{"compound": "Cd3Se5TeZn3", "space_group": "Cm, no. 8", "method": "PET-MAD-S 1.6+D3(BJ) (machine-learned potential)", "arithmetic mean of the Voigt and Reuss shear moduli [GPa]": 20.14, "E_VRH [GPa]": 53.66, "Poisson's ratio (Voigt–Reuss–Hill average)": 0.332, "polycrystalline longitudinal elastic wave velocity vl [km s⁻¹]": 3.786, "transverse sound velocity vt of the polycrystalline aggregate [km s⁻¹]": 1.899, "Debye temperature from elastic wave velocities [K]": 213.6}
{"compound": "SrAs2S4", "space_group": "P1", "method": "MACE-MPA-0 (machine-learned potential)", "arithmetic mean of the Voigt and Reuss shear moduli [GPa]": 8.46, "E_VRH [GPa]": 22.01, "Poisson's ratio (Voigt–Reuss–Hill average)": 0.300, "polycrystalline longitudinal elastic wave velocity vl [km s⁻¹]": 3.058, "transverse sound velocity vt of the polycrystalline aggregate [km s⁻¹]": 1.634, "Debye temperature from elastic wave velocities [K]": 180.3}
{"compound": "C7Si6Ti", "space_group": "Imm2, no. 44", "method": "GFN1-xTB (tight binding)", "arithmetic mean of the Voigt and Reuss shear moduli [GPa]": 106.0, "E_VRH [GPa]": 268.4, "Poisson's ratio (Voigt–Reuss–Hill average)": 0.266}
{"compound": "Al5Cu2NiRu6", "space_group": "P4mm, no. 99", "method": "PET-OMat-S (machine-learned potential)", "arithmetic mean of the Voigt and Reuss shear moduli [GPa]": 84.09, "E_VRH [GPa]": 219.8, "single-crystal elastic constant C11 [GPa]": 248.5, "single-crystal elastic constant C12 [GPa]": 163.3, "single-crystal elastic constant C13 [GPa]": 156.2, "single-crystal elastic constant C33 [GPa]": 257.0}
{"compound": "La2N2Pd", "space_group": "I4/mmm, no. 139", "method": "PET-OMat-S (machine-learned potential)", "arithmetic mean of the Voigt and Reuss shear moduli [GPa]": 50.76, "E_VRH [GPa]": 130.3, "single-crystal elastic constant C11 [GPa]": 173.8, "single-crystal elastic constant C12 [GPa]": 69.57, "single-crystal elastic constant C13 [GPa]": 38.11, "single-crystal elastic constant C33 [GPa]": 269.7}
{"compound": "CuNb12Pb3", "space_group": "Fm-3, no. 202", "method": "PET-MAD-S 1.6 (machine-learned potential)", "arithmetic mean of the Voigt and Reuss shear moduli [GPa]": 49.29, "E_VRH [GPa]": 131.5, "highest phonon frequency at q = 0 for the cell used in the calculation [cm-1]": 206.5, "enthalpy of mixing ΔH_mix from the Pm-3n end members Nb3Cu and Nb3Pb [meV/atom]": 13.58, "Poisson's ratio (Voigt–Reuss–Hill average)": 0.334, "polycrystalline longitudinal elastic wave velocity vl [km s⁻¹]": 4.451}
{"compound": "Cd3S2Te3Zn2", "space_group": "R3m, no. 160", "method": "Stillinger-Weber (force field)", "arithmetic mean of the Voigt and Reuss shear moduli [GPa]": 23.99, "E_VRH [GPa]": 63.16, "single-crystal elastic constant C11 [GPa]": 89.22, "single-crystal elastic constant C12 [GPa]": 40.58, "single-crystal elastic constant C13 [GPa]": 39.53, "single-crystal elastic constant C33 [GPa]": 99.16}
{"compound": "Li2O2Sr", "space_group": "P-3m1, no. 164", "method": "rigid-ion Morse (force field)", "arithmetic mean of the Voigt and Reuss shear moduli [GPa]": 44.77, "E_VRH [GPa]": 114.7, "single-crystal elastic constant C11 [GPa]": 131.5, "single-crystal elastic constant C12 [GPa]": 50.15, "single-crystal elastic constant C13 [GPa]": 63.48, "single-crystal elastic constant C33 [GPa]": 180.8}